Calculated properties

Hf6TaC4N3 (R3m, rhombohedral)
functional: r2SCAN
V/N: 12.0 A^3/atom